{"compound": "amorphous InGaZnO₄ (a-InGaZnO₄)", "system": "random O atom, pristine structure", "method": "r2SCAN with a full core hole", "remark": "such values missed their lab check; a learned potential made the glass", "spectral center of mass of the oxygen K-edge XAS within 528–548 eV, after 1 eV broadening and alignment to the measured ZnO peak, mean over the 6 oxygen sites whose bonded neighbors are 2 indium, 1 gallium and 1 zinc [eV]": 538.54, "O K-edge XANES centroid over 528–548 eV, mean of the 3 sites coordinated to 2 In and 2 Zn, with 1 eV broadening and energies calibrated to the measured ZnO peak [eV]": 538.41, "O K-edge XANES centroid over 528–548 eV, mean of the 3 sites coordinated to 3 In and 1 Ga, with 1 eV broadening and energies calibrated to the measured ZnO peak [eV]": 538.61, "O K-edge XANES centroid over 528–548 eV, mean of the 5 sites coordinated to 3 In and 1 Zn, with 1 eV broadening and energies calibrated to the measured ZnO peak [eV]": 538.35, "O K-edge XANES centroid over 528–548 eV, mean of the 5 sites coordinated to 1 In and 2 Ga, with 1 eV broadening and energies calibrated to the measured ZnO peak [eV]": 538.64, "spectral center of mass of the oxygen K-edge XAS within 528–548 eV, after 1 eV broadening and alignment to the measured ZnO peak, mean over the 3 oxygen sites whose bonded neighbors are 1 indium, 2 gallium and 1 zinc [eV]": 538.55}